Simulation summary

crystal, symmetry, system, method, result
Ga5PAs2Sb2, Cm, "(010) surface, 8.2 Å film", MACE-MPA-0 (machine-learned potential), surface energy 0.48 J/m2
GaAlSSe2, Cc, "(010) surface, 11.5 Å thick layer", HSE06, calculated band gap 3.05 eV
Sr5S4Se, C2/m, "(100) surface, 12.3 Å thick layer", HSE06, calculated smallest direct gap 1.595 eV
RuNi6Zn, P4/mmm, -, MACE-MPA-0 (machine-learned potential), volume 11.6 Å³/atom